Simulation summary

* In2Ni3S2 in R-3m, Cd_{In} (6-fold site), 1 of 8 replaced: PBE a 5.419 Å, cell length c 13.72 Å, average distance from the impurity site to the 6 nearest atoms 2.812 Å, per-atom volume change ΔV/V0 -0.066 %
* Ga2InAs3 in P1, neutral V_{Ga} (site 2 of 4), 24 atoms/cell: LDA computed E_LUMO − E_HOMO 0.000 eV
* β-germanium nitride in P6_3/m, neutral V_{Ge}, 28 atoms/cell: PBEsol mean outward NN displacement Δr around the defect 0.003 Å, largest host-atom relaxation distance 0.374 Å
* CdZn4S5 in Cm, neutral Zn vacancy (site 1 of 4), 30-atom cell, from the pure elements: SevenNet-0+D3(BJ) (machine-learned potential) E_f 3.72 eV